Calculated properties

DFT-LDA run on monoclinic Au (#12) finished: electronic density of states near the Fermi level (within about 0.4 eV) = 0.277 states/eV per atom